First-principles data

Task: estimate the GLLB-SC result for monoclinic ordered In0.5Ga1.5O3 in Cm (-3% uniaxial strain parallel to [100]).
Answer: hole effective mass (harmonic mean over directions) 3.553 m_e

Q: What does RPBE give for trigonal BeZnSeTe in P3m1 ((0001) plane strained biaxially by +3%)?
A: The hole effective mass (harmonic mean over directions) is 0.306 m_e, the E(ε) − E(0) is 12.76 meV per atom and the ⟨σ∥⟩ (tension positive) is 2.773 GPa.

Task: estimate the DFT-LDA result for monoclinic Cs2FeGaS4 in C2 ((001) plane strained biaxially by -3%) (remark: doubtful).
Answer: hole effective mass (harmonic mean over directions) 2.843 m_e

Q: What does BLYP give for tetragonal zirconia in P42/nmc ((110) plane strained biaxially by -1.2%) (remark: doubtful)?
A: The hole effective mass (harmonic mean over directions) is 1.537 m_e.

Q: What does GGA-PBE give for rhombohedral Tl6TeO6 in R-3?
A: The hole effective mass (harmonic mean over directions) is 0.989 m_e.

Q: What does PW91 give for trigonal ordered Ga0.25Al0.75N in P3m1 (+3% biaxial strain in (0001), no Poisson relaxation)?
A: The hole effective mass (harmonic mean over directions) is 0.644 m_e, the E(ε) − E(0) is 27.05 meV per atom and the ⟨σ∥⟩ (tension positive) is 12.29 GPa.

Q: What does r²SCAN give for trigonal ordered ZnS0.5Se0.5 in P3m1 ((0001) plane strained biaxially by +0.75%)?
A: The hole effective mass (harmonic mean over directions) is 0.381 m_e, the E(ε) − E(0) is 0.968 meV per atom and the ⟨σ∥⟩ (tension positive) is 1.073 GPa.

Task: estimate the vdW-DF-cx result for orthorhombic titanium orthosilicate in Pmma (remark: doubtful).
Answer: hole effective mass (harmonic mean over directions) 1.311 m_e

Task: estimate the GGA-PBEsol result for monoclinic ordered Sc0.6In0.4N in C2/m (+0.5% uniaxial strain parallel to [001]) (remark: doubtful: the differences between the cells may be largely numerical noise or rounding).
Answer: hole effective mass (harmonic mean over directions) 0.505 m_e

Task: estimate the GGA-PBEsol result for tetragonal ScSi2NbO8 in I-4m2.
Answer: hole effective mass (harmonic mean over directions) 2.462 m_e

Q: What does GGA-PBEsol give for tetragonal ordered CdSe0.8Te0.2 in I-4m2?
A: The hole effective mass (harmonic mean over directions) is 0.115 m_e, the Voigt–Reuss–Hill shear modulus is 14.88 GPa, the Hill Young's modulus EH is 40.60 GPa, the C11 is 75.38 GPa and the C12 is 31.22 GPa.

Q: What does GGA-PBEsol give for rhombohedral YZnGaO4 in R3m?
A: The hole effective mass (harmonic mean over directions) is 1.632 m_e.

Task: estimate the GGA-PBE result for trigonal ordered Si0.5Ge0.5 in P3m1 (at 4 GPa).
Answer: hole effective mass (harmonic mean over directions) 0.154 m_e

Q: What does GGA-PBE give for rhombohedral ordered AgTa0.5Nb0.5O3 in R3 (+4.5% biaxial strain in (0001), no Poisson relaxation)?
A: The hole effective mass (harmonic mean over directions) is 2.437 m_e, the E(ε) − E(0) is 42.96 meV per atom and the ⟨σ∥⟩ (tension positive) is 10.43 GPa.

Task: estimate the DFT-LDA result for alpha-BeCl2 in Ibam (+1.2% biaxial strain in the (001) plane).
Answer: hole effective mass (harmonic mean over directions) 2.693 m_e, E(ε) − E(0) 0.448 meV per atom and ⟨σ∥⟩ (tension positive) 0.276 GPa

Q: What does GGA-PBEsol give for trigonal ordered ScIn0.5Ga0.5O3 in P-3m1 ((0001) plane strained biaxially by +1.6%)?
A: The hole effective mass (harmonic mean over directions) is 0.636 m_e, the E(ε) − E(0) is 7.351 meV per atom and the ⟨σ∥⟩ (tension positive) is 6.001 GPa.

Q: What does vdW-DF-cx give for hexagonal WSeTe in P-6m2?
A: The hole effective mass (harmonic mean over directions) is 0.613 m_e.

Q: What does revPBE give for O3-sodium cobalt oxide in R-3m (at 15 GPa)?
A: The hole effective mass (harmonic mean over directions) is 3.671 m_e.

Q: What does MS2 give for monoclinic Al3PAsSb in Cm (remark: doubtful)?
A: The hole effective mass (harmonic mean over directions) is 0.427 m_e.

Q: What does PBEsol+SOC give for orthorhombic CaCdZn2O4 in Amm2?
A: The hole effective mass (harmonic mean over directions) is 0.665 m_e.

Task: estimate the revPBE result for ScInSiGeO7 in P1 (+2.4% biaxial strain in the (001) plane) (remark: doubtful).
Answer: hole effective mass (harmonic mean over directions) 2.304 m_e

Q: What does r²SCAN give for trigonal Al3PAs2 in P3m1?
A: The hole effective mass (harmonic mean over directions) is 0.300 m_e, the Voigt–Reuss–Hill shear modulus is 47.11 GPa, the Hill Young's modulus EH is 118.3 GPa, the C11 is 152.3 GPa and the C12 is 49.46 GPa.

Task: estimate the DFT-LDA result for SnSiO4 in P21/c (+2% uniaxial strain along [100], other dimensions held).
Answer: hole effective mass (harmonic mean over directions) 1.485 m_e, E(ε) − E(0) 4.305 meV per atom and tension-positive uniaxial stress 6.989 GPa

Task: estimate the GGA-PBE result for monoclinic HfSiC2 in Pm.
Answer: hole effective mass (harmonic mean over directions) 0.498 m_e